[ωB97M-V with measured sublimation enthalpies and rev-vdW-DF2's formation energy of the solid] reaction Co(acac)2(g) + Si2H6(g) → CoSi2(s) + CH3CHCHC(CH3)O(g) + CH3CCH(g) + HCHO(g) + CO(g) + 2 H2(g) + H2O(g), acac: acetylacetonate (remark: this method missed its lab check): heat of reaction at 298 K (ΔH) = 1.61 eV
[ωB97M-V with measured sublimation enthalpies] reaction Rh(EtCp)(chd)(g) + 2 HCHO(g) → Rh(s) + C6H6(g) + 7/2 C2H2(g) + 2 CO(g) + 4 H2(g), chd: 1,3-cyclohexadiene (remark: this method missed its lab check): heat of reaction at 298 K (ΔH) = 7.21 eV
[ωB97M-V with measured sublimation enthalpies and rev-vdW-DF2's formation energy of the solid] reaction Rh(acac)(CO)2(g) + Al(CH3)3(g) → RhAl(s) + CH3CCC(CH3)O(g) + C2H2(g) + 3 CO(g) + 4 H2(g), acac: acetylacetonate (remark: this method missed its lab check): heat of reaction at 298 K (ΔH) = 4.43 eV
[ωB97M(2) with measured sublimation enthalpies and rev-vdW-DF2's formation energy of the solid] reaction Sc(Me-amd)Cp2(g) + 3 Al(CH3)3(g) → Al3Sc(s) + 21/5 CpH(g) + 2 HCN(g) + 47/5 H2(g), Me-amd: N,N'-dimethylacetamidinate (remark: the same calculation in ωB97M-V missed its lab check): heat of reaction at 298 K (ΔH) = 10.49 eV
[CCSD(T) with measured sublimation enthalpies] Ru(CO)5(g) + 5 O3(g) → Ru(s) + 5 CO2(g) + 5 O2(g): heat of reaction at 298 K (ΔH) = -20.10 eV
[ωB97M-V with measured sublimation enthalpies and rev-vdW-DF2's formation energy of the solid] reaction Ni(CH2CHCH2)2(g) + SiH3N(CH3)2(g) → NiSi(s) + 2 CH3CHCH2(g) + HN(CH3)2(g) (remark: this method missed its lab check): heat of reaction at 298 K (ΔH) = -3.12 eV
[CCSD(T) with measured sublimation enthalpies and rev-vdW-DF2's formation energy of the solid] reaction 5 TaF5(g) + 37/8 Si2Cl6(g) + 111/8 H2(g) → Ta5Si3(s) + 25/4 SiF4(g) + 111/4 HCl(g): heat of reaction at 298 K (ΔH) = 7.04 eV
[CCSD(T) with measured sublimation enthalpies and rev-vdW-DF2's formation energy of the solid] the reaction Ru(EtCp)2(g) + 1/2 [AlCl3]2(g) + 13/2 H2(g) → RuAl(s) + 7 C2H4(g) + 3 HCl(g): heat of reaction at 298 K (ΔH) = 5.23 eV
[ωB97M-V with measured sublimation enthalpies and rev-vdW-DF2's formation energy of the solid] the reaction Ir(acac)(CO)2(g) + SiH2Cl2(g) → IrSi(s) + CH3C(O)CHCCH2(g) + 1/2 CO2(g) + 3/2 CO(g) + 2 HCl(g) + 1/2 H2O(g), acac: acetylacetonate (remark: this method missed its lab check): heat of reaction at 298 K (ΔH) = 2.11 eV
[ωB97M(2) with measured sublimation enthalpies and rev-vdW-DF2's formation energy of the solid] reaction 2 Ir(Me-amd)(CO)2(g) + 11 AlH3(N(CH3)3)(g) → Ir2Al9(s) + 2 AlH2(Me-amd)(g) + 11 N(CH3)3(g) + 4 CO(g) + 29/2 H2(g), Me-amd: N,N'-dimethylacetamidinate (remark: the same calculation in ωB97M-V missed its lab check): heat of reaction at 298 K (ΔH) = -2.88 eV
[ωB97M(2) with measured sublimation enthalpies] the reaction Ni(iPr-amd)2(g) → Ni(s) + 2 CH3CH(CH3)NCHCH3(g) + 2 CH3CN(g) + C2H4(g) + H2(g), iPr-amd: N,N'-diisopropylacetamidinate (remark: the same calculation in ωB97M-V missed its lab check): heat of reaction at 298 K (ΔH) = 2.66 eV
[CCSD(T) with measured sublimation enthalpies and rev-vdW-DF2's formation energy of the solid] reaction 6 Pt(CH2CHCH2)2(g) + 5 SiH3N(CH3)2(g) → Pt6Si5(s) + 12 CH3CHCH2(g) + 4 HN(CH3)2(g) + CH3NCH2(g): heat of reaction at 298 K (ΔH) = -17.66 eV
[ωB97M-V with measured sublimation enthalpies and rev-vdW-DF2's formation energy of the solid] the reaction Ti(CH3)2Cp2(g) + 2 SiH4(g) → TiSi2(s) + 6 C2H4(g) (remark: this method missed its lab check): heat of reaction at 298 K (ΔH) = 0.19 eV
[ωB97M-V with measured sublimation enthalpies and rev-vdW-DF2's formation energy of the solid] reaction 3 IrCl(CO)3(g) + 13/6 Si3H8(g) → Ir3Si5(s) + 3/2 SiCl2(g) + 9 CO(g) + 26/3 H2(g) (remark: this method missed its lab check): heat of reaction at 298 K (ΔH) = -3.33 eV
[ωB97M(2) with measured sublimation enthalpies and rev-vdW-DF2's formation energy of the solid] reaction Ni(EtCp)2(g) + 3 Al(N(CH3)2)3(g) → NiAl3(s) + 2 cyclo[C(CHCH3)CHCHCHCH](g) + 9 CH3NCH2(g) + 11/2 H2(g) (remark: the same calculation in ωB97M-V missed its lab check): heat of reaction at 298 K (ΔH) = 13.48 eV
[ωB97M-V with measured sublimation enthalpies] the reaction MoCl5(g) + 5/6 (CH3)2NNH2(g) → Mo(s) + 5/3 HCN(g) + 5 HCl(g) (remark: this method missed its lab check): heat of reaction at 298 K (ΔH) = 0.71 eV
[ωB97M(2) with measured sublimation enthalpies] the reaction Ir(MeCp)(cod)(g) + 14 HCOOH(g) → Ir(s) + 28 CO(g) + 47/2 H2(g), cod: 1,5-cyclooctadiene (remark: the same calculation in ωB97M-V missed its lab check): heat of reaction at 298 K (ΔH) = 22.25 eV
[ωB97M-V with measured sublimation enthalpies and rev-vdW-DF2's formation energy of the solid] reaction 1/2 [Al(N(CH3)2)3]2(g) + IrCp(CO)2(g) → IrAl(s) + CpH(g) + 3 CH3NCH2(g) + 2 CO(g) + H2(g) (remark: this method missed its lab check): heat of reaction at 298 K (ΔH) = 4.19 eV
[ωB97M-V with measured sublimation enthalpies and rev-vdW-DF2's formation energy of the solid] reaction 2 Co(CH2CHCH2)(CO)3(g) + SiH2Cl2(g) → Co2Si(s) + C2H4(g) + 2 C2H2(g) + 6 CO(g) + H2(g) + 2 HCl(g) (remark: this method missed its lab check): heat of reaction at 298 K (ΔH) = 4.34 eV
[ωB97M(2) with measured sublimation enthalpies and rev-vdW-DF2's formation energy of the solid] reaction 13/3 Al(CH3)3(g) + TiF4(g) → Al3Ti(s) + 4/3 AlF3(g) + 13/2 C2H6(g) (remark: the same calculation in ωB97M-V missed its lab check): heat of reaction at 298 K (ΔH) = -4.60 eV
[ωB97M-V with measured sublimation enthalpies and rev-vdW-DF2's formation energy of the solid] 1:2:7 reaction of gaseous WO2Cl2, SiCl4 and H2 yielding one formula unit of solid WSi2 plus 10 HCl(g) and 2 H2O(g) (remark: this method missed its lab check): heat of reaction at 298 K (ΔH) = 4.91 eV
[ωB97M(2) with measured sublimation enthalpies and rev-vdW-DF2's formation energy of the solid] reaction 3 MoBr4(g) + SiCl4(g) + 8 H2(g) → Mo3Si(s) + 12 HBr(g) + 4 HCl(g) (remark: the same calculation in ωB97M-V missed its lab check): heat of reaction at 298 K (ΔH) = 2.14 eV
[CCSD(T) with measured sublimation enthalpies and rev-vdW-DF2's formation energy of the solid] reaction Pt(MeCp)(CH3)3(g) + SiH3N(CH3)2(g) → PtSi(s) + cyclo[C(CH2)CHCHCHCH](g) + CH3NCH2(g) + 3/2 C2H4(g) + 4 H2(g): heat of reaction at 298 K (ΔH) = 0.88 eV
[ωB97M(2) with measured sublimation enthalpies and rev-vdW-DF2's formation energy of the solid] reaction Ru(tmm)(CO)3(g) + SiH3N(CH3)2(g) → RuSi(s) + CH3NCH2(g) + 4/3 CH3CCH(g) + 3 CO(g) + 7/3 H2(g), tmm: trimethylenemethane (remark: the same calculation in ωB97M-V missed its lab check): heat of reaction at 298 K (ΔH) = 3.64 eV
[ωB97M-V with measured sublimation enthalpies and rev-vdW-DF2's formation energy of the solid] the reaction Co(iPr-dad)2(g) + SiH3N(CH3)2(g) → CoSi(s) + 2 CH3CH(CH3)NCCHNC(CH3)CH3(g) + CH3NCH2(g) + 4 H2(g), iPr-dad: 1,4-diisopropyl-1,4-diazabutadiene (remark: this method missed its lab check): heat of reaction at 298 K (ΔH) = 3.60 eV
[ωB97M(2) with measured sublimation enthalpies and rev-vdW-DF2's formation energy of the solid] reaction MoOCl4(g) + 5/3 Si3H8(g) → MoSi2(s) + 2 SiCl2(g) + SiO(g) + 20/3 H2(g) (remark: the same calculation in ωB97M-V missed its lab check): heat of reaction at 298 K (ΔH) = -1.60 eV
[ωB97M(2) with measured sublimation enthalpies and rev-vdW-DF2's formation energy of the solid] the reaction NbH3Cp2(g) + 2 SiH4(g) → NbSi2(s) + 5 C2H2(g) + 11/2 H2(g) (remark: the same calculation in ωB97M-V missed its lab check): heat of reaction at 298 K (ΔH) = 8.57 eV
[ωB97M-V with measured sublimation enthalpies and rev-vdW-DF2's formation energy of the solid] reaction 5 MoO2Br2(g) + 4 Si2Cl6(g) + 17 H2(g) → Mo5Si3(s) + 5 SiBr2Cl2(g) + 14 HCl(g) + 10 H2O(g) (remark: this method missed its lab check): heat of reaction at 298 K (ΔH) = -5.80 eV
[ωB97M-V with measured sublimation enthalpies and rev-vdW-DF2's formation energy of the solid] the reaction 3 RhF6(g) + 17/2 SiH3N(CH3)2(g) → Rh3Si4(s) + 9/2 SiF4(g) + 17/2 HN(CH3)2(g) + 17/2 H2(g) (remark: this method missed its lab check): heat of reaction at 298 K (ΔH) = -58.35 eV
[ωB97M-V with measured sublimation enthalpies and rev-vdW-DF2's formation energy of the solid] the reaction Ni(Me-amd)2(g) + Si2H6(g) → NiSi2(s) + HMe-amd(g) + CH3NCCH2(g) + CH2NH(g) + 3 H2(g), HMe-amd: N,N'-dimethylacetamidine, Me-amd: N,N'-dimethylacetamidinate (remark: this method missed its lab check): heat of reaction at 298 K (ΔH) = -0.34 eV
[ωB97M-V with measured sublimation enthalpies and rev-vdW-DF2's formation energy of the solid] reaction Rh(acac)(CO)2(g) + 2 SiH2Cl2(g) → RhSi(s) + CH3CCH(g) + SiCl2(g) + CH2CO(g) + 2 CO(g) + 1/2 H2(g) + 2 HCl(g) + H2O(g), acac: acetylacetonate (remark: this method missed its lab check): heat of reaction at 298 K (ΔH) = 4.25 eV